Calculations on carbon incorporated on the boron sublattice (CB) in c-BN (charge -1, Cs symmetry, atom: the defect's C, with 3 N and 1 B as neighbours) with PBEsol at r2SCAN's lattice yield an Einstein wavenumber ν̃_E in the stiffest direction with the remaining atoms held fixed of 1009 cm⁻¹.
With r²SCAN, we obtain for lithium incorporated on the aluminum sublattice next to boron incorporated on the aluminum sublattice (LiAl–BAl) in AlN (charge -1, C1 symmetry, atom: the defect's Li, with 4 N as neighbours) (remark: further local modes may be missing) an Einstein wavenumber ν̃_E in the stiffest direction with the remaining atoms held fixed of 549 cm⁻¹, an Einstein wavenumber along the intermediate principal axis (all other atoms fixed) of 510 cm⁻¹ and an Einstein-oscillator wavenumber ν̃_E for one atom vibrating along its axis of smallest force constant in an otherwise rigid lattice of 359 cm⁻¹.
With r²SCAN, we obtain for gallium incorporated on the zirconium sublattice next to carbon incorporated on the oxygen sublattice (GaZr–CO) in m-ZrO2 (charge +3, at a 3-fold site of O, C1 symmetry, atom: the defect's C, with 2 O and 1 Ga as neighbours) an Einstein wavenumber ν̃_E in the stiffest direction with the remaining atoms held fixed of 1210 cm⁻¹, an Einstein wavenumber along the intermediate principal axis (all other atoms fixed) of 1173 cm⁻¹ and an Einstein-oscillator wavenumber ν̃_E for one atom vibrating along its axis of smallest force constant in an otherwise rigid lattice of 481 cm⁻¹.
Calculations on sulfur incorporated on the oxygen sublattice (SO) in ordered Hf0.5Zr0.5O2 (Pc) (polar orthorhombic phase, Hf and Zr in alternate (001) planes, charge -1, at a 3-fold site of O, C1 symmetry, atom: the defect's S, with 2 Zr, 2 Hf and 5 O as neighbours) with PBEsol at r2SCAN's lattice yield an Einstein wavenumber ν̃_E in the stiffest direction with the remaining atoms held fixed of 475 cm⁻¹.